{"formula": "a-Si3N4 with 4.3 NH2/nm² and 4.3 NH/nm²", "case": "reaction [C2H3O2]* + Mo(C6H6)2 → [C2H3O2]Mo(C6H6)* + C6H6 at a full inhibitor layer of acetic acid (bound by AcOH + NH2* → C2H3O2* + NH3; 4.3 per nm²), surface cell area 1.16 nm², p = 10 Pa", "xc": "transition-state theory on optB88-vdW//r²SCAN+rVV10", "remark": "not checked against measurements; from a constrained structure, not a true saddle; its edge-sharing tetrahedra may be unusually reactive; one patch of a glass that a learned potential made; the slab has a lower form; the true top may be higher; with estimated vibrations", "log10(k/s⁻¹) from the adsorbed state at 250 °C": 4.5}
{"formula": "clean W(110) surface", "case": "reaction MoCl5 → MoCl4* + Cl* at a full inhibitor layer of benzaldehyde (bound by benzaldehyde → C7H5O* + ½ H2; 2.0 per nm²), surface cell area 1.48 nm², p = 10 Pa", "xc": "transition-state theory on optB88-vdW//r²SCAN+rVV10", "remark": "not checked against measurements; an unconfirmed saddle; other bonds change too; the inhibitors move aside, over an unknown barrier; with estimated vibrations", "log10(k/s⁻¹) from the adsorbed state at 400 °C": 2.0}
{"formula": "OH-terminated amorphous SiO2 (4.1 OH nm⁻²)", "case": "reaction Mo(cht)(CO)3 → Mo(cht)(CO)2* + CO (Mo(cht)(CO)3 = tricarbonyl(cycloheptatriene)molybdenum) at a full inhibitor layer of butylphosphonic acid (bound by BuPO3H2 + OH* → PC4H10O3* + H2O; 3.4 per nm²), less one molecule per cell,, surface cell area 1.45 nm², p = 10 Pa", "xc": "transition-state theory on optB88-vdW//r²SCAN+rVV10", "remark": "not checked against measurements; a spectator ligand has slipped on or left its metal; from a constrained structure, not a true saddle; one patch of a glass that a learned potential made; the slab has a lower form; with estimated vibrations", "log10(k/s⁻¹) from the adsorbed state at 250 °C": -7.8}
{"formula": "OH-terminated amorphous HfO2 (6.7 OH nm⁻²)", "case": "reaction AlMe3 → AlMe2* + Me* (AlMe3 = trimethylaluminium), surface cell area 1.19 nm², p = 10 Pa", "xc": "transition-state theory on optB88-vdW//r²SCAN+rVV10", "remark": "r2SCAN+rVV10 missed its lab check on sticking probabilities; one patch of a glass that a learned potential made; with estimated vibrations", "log10(k/s⁻¹) from the adsorbed state at 250 °C": 6.9}
{"formula": "amorphous Al2O3 with 7.2 OH per nm²", "case": "reaction Mo(CO)6 → Mo(CO)5* + CO at a full inhibitor layer of benzenethiol (bound by PhSH + OH* → C6H5S* + H2O; 2.7 per nm²), 1.11 nm² cell, gas at 10 Pa", "xc": "transition-state theory on ωB97M-V//r²SCAN+rVV10", "remark": "not checked against measurements; an unconfirmed saddle; one patch of a glass that a learned potential made; the slab has a lower form; with estimated vibrations", "log10(k/s⁻¹) from the adsorbed state at 250 °C": -13.1}
{"formula": "bare Ru(0001)", "case": "reaction [C2F3O2]* + Ru(EtCp)2 → EtCp* + [C2F3O2]Ru(EtCp)* (Ru(EtCp)2 = bis(ethylcyclopentadienyl)ruthenium) at a full inhibitor layer of CF3COOH (bound by CF3COOH → C2O2F3* + ½ H2; 6.3 per nm²), 1.57 nm² cell, gas at 10 Pa", "xc": "transition-state theory on rev-vdW-DF2//r²SCAN+rVV10", "remark": "not checked against measurements; a structure isn't fully relaxed; a surface atom is drawn up, over an unknown barrier; from a constrained structure, not a true saddle; its electronic state is in doubt; with estimated vibrations", "log10(k/s⁻¹) from the adsorbed state at 250 °C": -81.0}